First-principles data

crystal & symmetry & system & functional & remark & surface energy γ [J m⁻²] \\
\hline
(110)-oriented RbKAuAs surface & Ama2, no. 40 & 12.1 Å slab & hybrid DFT (HSE06) & doubtful: it includes the strain energy of another functional's geometry & 0.5 \\
(100)-oriented ZrPd2Cu surface & I4/mmm, no. 139 & 7.9 Å slab & DFT-PBEsol & - & 2.2 \\
(101)-oriented YCu4Zn2 surface & I4/mmm, no. 139 & 11.6 Å slab & DFT-PBEsol & - & 1.7 \\
(001)-oriented VAlF5 surface & Immm, no. 71 & 3.8 Å slab & PBEsol+U & doubtful: it includes the strain energy of another functional's geometry & 1.2 \\
(100)-oriented CdSn4Se5 surface & I4/mmm, no. 139 & 8.4 Å slab & PET-OMat-S (machine-learned potential) & - & 0.1 \\
(110)-oriented CoNi2Cu surface & P4/mmm, no. 123 & 3.5 Å slab & DFT (LDA) & doubtful: it includes the strain energy of another functional's geometry & 3.1 \\
(100)-oriented TaNb2C3 surface & P4/nmm, no. 129 & 6.3 Å slab & PET-OMAD-S (machine-learned potential) & - & 3.3 \\
(101)-oriented Hf2Ru surface & P4/mmm, no. 123 & 12.3 Å slab & r2SCAN+SOC & doubtful: it includes the strain energy of another functional's geometry & 2.4 \\
(0001)-oriented Sc4Ir2Rh surface & R-3m, no. 166 & 14.6 Å slab & HSE12s & doubtful: it includes the strain energy of another functional's geometry & 1.2 \\
(110)-oriented Pt4Ni4Ga surface & I4/mmm, no. 139 & 11.1 Å slab & PET-OMat-S (machine-learned potential) & - & 1.9 \\
(11-20)-oriented NaLiCuF6 surface & P312, no. 149 & 5.0 Å slab & SevenNet-0 (machine-learned potential) & - & 0.4 \\
(010)-oriented SrPd2Al surface & Pmmn, no. 59 & 13.8 Å slab & DFT-PBEsol & - & 1.2 \\
(100)-oriented YWN3 surface & Ama2, no. 40 & 3.7 Å slab & HSEsol & doubtful: it includes the strain energy of another functional's geometry & 1.3 \\
(11-20)-oriented CoAu2CuSn4 surface & P3m1, no. 156 & 4.1 Å slab & DFT (r2SCAN) & - & 0.8 \\
(11-20)-oriented KLiMnCl6 surface & P312, no. 149 & 9.3 Å slab & r2SCAN+rVV10 & doubtful: it includes the strain energy of another functional's geometry & 0.4 \\
(010)-oriented Ti2NbAl3 surface & Cmmm, no. 65 & 11.9 Å slab & MS-PBEl & doubtful: it includes the strain energy of another functional's geometry & 1.7 \\
(0001)-oriented Mg4NiCu2 surface & R-3m, no. 166 & 7.0 Å slab & DFT-PBEsol & - & 0.9 \\
(110)-oriented ordered TaW0.2Mo0.8 surface & P4/mmm, no. 123 & 4.5 Å slab & DFT-PBEsol & - & 3.1 \\
Hf2C & R-3m & (10-11) surface, 11.1 Å film & DFT-PBEsol & - & 2.6 \\
(001)-oriented Zr2MoSi6 surface & C222, no. 21 & 20.0 Å slab & DFT (LDA) & doubtful: it includes the strain energy of another functional's geometry & 2.0 \\
(110)-oriented ordered Sr1.5Ca0.5Zn surface & P4mm, no. 99 & 10.9 Å slab & hybrid DFT (HSE06) & doubtful: it includes the strain energy of another functional's geometry & 0.5 \\
(100)-oriented SrMgZnGa2 surface & I-4m2, no. 119 & 8.7 Å slab & r2SCAN+D3(BJ)-ATM & - & 1.1 \\
(010)-oriented MoSi3C4 surface & Cm, no. 8 & 6.1 Å slab & HISS & doubtful: it includes the strain energy of another functional's geometry & 2.3 \\
(100)-oriented Ni4Au3 surface & I4/mmm, no. 139 & 6.9 Å slab & BEEF-vdW & doubtful: it includes the strain energy of another functional's geometry & 1.3 \\
(10-10)-oriented Hf3Ti3Ge2Si surface & P-62m, no. 189 & 6.0 Å slab & vdW-DF3-opt2 & doubtful: it includes the strain energy of another functional's geometry & 2.5 \\
(101)-oriented Zr5Al3 surface & I4/mcm, no. 140 & 7.2 Å slab & DFT-PBEsol & - & 1.8 \\
Au3Ag3Ga & P63/m & (10-11) surface, 7.6 Å film & DFT-PBEsol & - & 1.2 \\
BiO2 & C2/c & (001) surface, 14.6 Å film & DFT (LDA) & doubtful: it includes the strain energy of another functional's geometry & 1.3 \\
(100)-oriented CdHg2STe2 surface & Imm2, no. 44 & 8.9 Å slab & PET-OMat-S (machine-learned potential) & - & 0.1 \\
ScPtIn2 & I4/mmm & (100) surface, 11.2 Å film & TM & doubtful: it includes the strain energy of another functional's geometry & 1.2 \\
(11-20)-oriented CaZn surface & R-3m, no. 166 & 10.9 Å slab & hybrid DFT (HSE06) & doubtful: it includes the strain energy of another functional's geometry & 0.7 \\
(001)-oriented BaSrGe3 surface & Cmcm, no. 63 & 8.4 Å slab & DFT-PBEsol & - & 0.6 \\